Task: estimate the r2SCAN result for Sr$_3$Al$_2$P$_4$ in C2/c, monoclinic.
Answer: elastic modulus c$_{11}$ 104 GPa, elastic modulus c$_{12}$ 26.5 GPa, elastic modulus c$_{13}$ 36.8 GPa, elastic modulus c$_{22}$ 129 GPa, elastic modulus c$_{23}$ 29.4 GPa and elastic modulus c$_{33}$ 87.7 GPa

Q: What does r2SCAN give for AcRu$_2$B$_2$ in Fddd, orthorhombic?
A: The Fermi-level density of states g(E$_F$) in the presence of SOC is 0.41 per eV per atom.

Q: What does r2SCAN give for HfTi$_2$TaN$_4$ in P2/m, monoclinic?
A: The average Bader volume per Hf atom is 10.4 Å^3, the average Bader volume per Ti atom is 8.0 Å^3, the average Bader volume per Ta atom is 11.0 Å^3 and the average Bader volume per N atom is 11.3 Å^3.

Q: What does r2SCAN give for La$_8$RhGa$_2$ in C2/m, monoclinic?
A: The average Bader volume per La atom is 29.2 Å^3, the average Bader volume per Rh atom is 32.4 Å^3 and the average Bader volume per Ga atom is 33.1 Å^3.

Q: What does r2SCAN+rVV10 give for Cs2ScGaSe4 in Fddd?
A: The E$_f$ is -1.45 eV atom⁻¹.

Q: What does r2SCAN give for CaY2Zn in P4/mmm?
A: The imaginary part of the dielectric constant due to interband transitions at 3 eV is 6.1 and the imaginary part of the dielectric constant due to interband transitions at 5 eV is 4.6.

Task: estimate the r2SCAN+rVV10 result for SrLaAgTeSe$_2$ in Cmcm, orthorhombic.
Answer: silver 4d occupation number per atom 9.8, Ag 4d-band center vs. VBM (occupied states) -4.09 eV, lanthanum 5d occupation number per atom 1.9, lanthanum 4f occupation number per atom 0.2, La 4f-band center vs. VBM (occupied states) -1.24 eV and tellurium 5s occupation number per atom 1.8

Task: estimate the HSE06 result for K$_3$CeU$_3$Te$_8$ in R-3m, rhombohedral.
Answer: calculated E$_g$ 0.00 eV

Task: estimate the r2SCAN+rVV10 result for La5Sb2Te2 in Cmce.
Answer: mean atomic volume 32.6 A^3/atom

Task: estimate the r2SCAN result for Ti$_3$PdO in I4/mcm, tetragonal.
Answer: μ_Pd 0.09 Bohr magnetons

Q: What does r2SCAN give for ScRu$_2$Sb in Fm-3m, cubic?
A: The B$_0$ is 198 GPa.

Task: estimate the r2SCAN result for MoMnFe in R-3m, rhombohedral.
Answer: shortest Fe–Fe bond length 2.28 Å, shortest Mn–Mn bond length 2.37 Å, first-neighbor distance r(Mn–Fe) 2.41 Å, first-neighbor distance r(Mo–Fe) 2.78 Å and first-neighbor distance r(Mo–Mn) 2.78 Å